First-principles data

When bismuth oxytelluride (Bi2O2Te) (space group I4/mmm, #139) (+3% strain along [001], no Poisson relaxation) is calculated with GGA-PBEsol, the density of states within about 0.2 eV of the Fermi level is 0.074 states/eV per atom, the energy relative to the unstrained cell is 5.475 meV/atom and the uniaxial stress, positive in tension is 2.877 GPa.
When A15 IrV3 (biaxially strained by +3.6% in the (111) plane, cell otherwise fixed) is calculated with r²SCAN, the density of states within about 0.2 eV of the Fermi level is 0.549 states/eV per atom, the energy relative to the unstrained cell is 58.10 meV/atom and the mean in-plane stress, positive in tension is 17.67 GPa.
When Al2YSr (space group Amm2, #38) (keeping the SrCaAl2 lattice) is calculated with WC, the density of states within about 0.2 eV of the Fermi level is 0.718 states/eV per atom and the mean Fermi velocity is 3.263 10⁵ m/s.
We ran AM05 on InB3Sb4 (space group Cm, #8) and found that its density of states within about 0.2 eV of the Fermi level is 0.102 states/eV per atom.